Simulation summary

[r2SCAN] LaAlCO in R-3m: directionally averaged hole effective mass (harmonic mean) = 0.838 m_e
[r2SCAN] Ba5OSe4 in Immm: directionally averaged hole effective mass (harmonic mean) = 0.598 m_e
[r2SCAN] Zn2SnSiN4 in Pm (remark: doubtful: the gap is so narrow that the bands may be inverted): directionally averaged hole effective mass (harmonic mean) = 1.045 m_e
[LAK] As2S2Te in R3m (remark: doubtful): directionally averaged hole effective mass (harmonic mean) = 0.423 m_e